Simulation summary

r²SCAN+D3(BJ)-ATM predicts that Ti10B3C3Si4 (space group P2/m) (remark: doubtful: it includes the strain energy of another functional's geometry) has a mixing enthalpy with respect to R-3m Ti5C3Si2 and R-3m Ti5B3Si2 of -11.29 meV atom⁻¹.
HSE gives Ti10BC5Si4 (space group P2/m) (remark: doubtful: it includes the strain energy of another functional's geometry) a mixing enthalpy with respect to R-3m Ti5C3Si2 and R-3m Ti5B3Si2 of -9.654 meV atom⁻¹.